DFT results

crystal; symmetry; functional; remark; result
AgScO; P4/nmm; DFT-r2SCAN; -; "D_calc 5.94 g/cc; cohesive energy 5.35 eV per atom; Fermi-level density of states 0.197 per eV per atom"
cubic barium chlorobromide (BaBrCl); F-43m; DFT-HSE06; -; theoretical band-gap energy 6.3 eV
orthorhombic Cs2SnF4; Fmm2; DFT-r2SCAN; -; "D_calc 4.34 g/cc; energy relative to competing phases 38 meV per atom; cohesive energy 3.88 eV per atom"
monoclinic NaFeSe2; C2/c; r2SCANh; -; "r2SCANh band gap 2.00 eV; minimum direct gap minus fundamental gap from r2SCANh 0.16 eV"
tetragonal RbHI2; I4/mcm; r2SCAN+rVV10; -; volume 36 Å^3/atom
tetragonal Nb2Sn; I4/mmm; r2SCAN, for the best-conducting or the mean polarisation; above a zero of ε1 at 0.69 eV that is too damped to count; lowest plasmon resonance energy (max-conductivity or avg. polarization) 7.50 eV
monoclinic CsNb2O5(OH); Cc; DFT-r2SCAN; -; volume 15 Å^3/atom
TaNbB2O8; I-4m2; DFT-HSE06; -; theoretical band-gap energy 4.6 eV